compound  space group  case  functional  remark  result
Bi₃SbSeTe₅  Cm, #8  2D sheet, N = 2 layers  r2SCAN+rVV10  -  mean NN distance 2.981 Å; thickness between the outermost atoms 17.96 Å; average layer spacing d_avg 10.39 Å
TaMoS₄  P6̄m2, #187  Bi_Mo center, 1 out of 4  PBE+D3(BJ)  -  DOS within ~0.4 eV of EF 0.482 states/eV per atom
CrReO₄  P4̄3m, #215  N_O center, N doping level: 3.12%  DFT (PBEsol)  doubtful: the moment doesn't fit the electron count, so bands are partly filled on this k-mesh  net spin magnetic moment per cell 36.85 Bohr magnetons; largest on-site spin moment 2.904 Bohr magnetons
ZrMoN₂  P6̄m2, #187  -  DFT (PBEsol)  -  min. optical phonon freq. at Γ (imag. as negative) 174.3 cm⁻¹
AuCuSn₈  C222, #21  -  revPBE  -  DOS within ~0.4 eV of EF 0.420 states/eV per atom
Si₃Ge₅  P4̄3m, #215  -  DFT (r2SCAN)  -  Debye temperature from elastic constants 446.9 K
half-Heusler LiCdAs  F-43m  (110) surface, 6.7 Å film  hybrid DFT (HSE06)  -  conduction band minimum below the vacuum level 3.52 eV
(1 1 0) IrNiSi₂ surface  Pmm2, #25  8.9 Å thick film  DFT (PBE)  -  calculated Eg 0.00 eV
Sb₄S₃Te₃  Cm, #8  -  HSE06@PBE  -  calculated Eg 0.54 eV
(0 1 0) ScIn₂AlN₄ surface  Cm, #8  6.8 Å thick film  DFT (r2SCAN)  -  γ_surf 1.59 J m-2
(0 1 0) hafnium titanate surface  P2₁/m, #11  3.8 Å thick film  PBEsol+U  -  conduction band minimum below the vacuum level 3.24 eV
calcium fluoride  -  (010)-oriented film, film thickness ~7 Å  PBEsol+D3(BJ)  -  calculated smallest direct gap 6.670 eV
La₂MnFeSn₂  P4̄m2, #115  -  DFT (PBE)  -  lattice parameter along the a axis 4.630 Å; lattice parameter c 7.161 Å; theoretical density 6.771 g/cm3; mean NN distance 2.899 Å; average distance from Fe to its 4 nearest neighbors 2.754 Å
(0 1 0) Fe₃Co₂Ni surface  Cmmm, #65  5.8 Å thick film  r2SCAN+rVV10  -  workfunction 4.89 eV
CaHfSi2  Amm2  (010) surface, 4.0 Å film  DFT (PBEsol)  -  workfunction 3.11 eV
Ga₂AlAsSb₂  Imm2, #44  -  DFT (PBE)  -  lattice parameter along the a axis 4.290 Å; b 4.300 Å; lattice parameter c 18.11 Å; theoretical density 4.821 g/cm3; mean NN distance 2.603 Å; minimum atomic pair distance r_min 2.535 Å